{"formula": "LiRhAl2", "sg": "Fm-3m", "case": "neutral aluminum monovacancy, 32-atom cell", "xc": "r2SCAN", "D(E) averaged from about 0.4 eV below to about 0.4 eV above E_F [states/eV per atom]": 0.356}
{"formula": "ScGaN2", "sg": "R-3m", "case": "substitutional oxygen on the nitrogen site, 1 in 14", "xc": "LDA", "calculated maximum gap around the Fermi energy [eV]": 1.447, "calculated energy of the lowest unoccupied state relative to the highest occupied state [eV]": 0.000}
{"formula": "BaCo2As2(101) surface", "sg": "I4/mmm", "case": "7.3 Å film", "xc": "PBE", "remark": "doubtful", "magnetic moment [μ_B/atom]": 0.00}
{"formula": "Ga4Se3S", "sg": "Cm", "xc": "rVV10", "ΔH_f [eV/atom]": -0.60}